{"compound": "Bi8SeS5", "space_group": "C2/m", "method": "r2SCAN+D3(BJ)", "remark": "doubtful: it includes the strain energy of another functional's geometry", "energy of mixing from Bi4Se3 and Bi4S3 in the R-3m structure [meV/atom]": 7.938}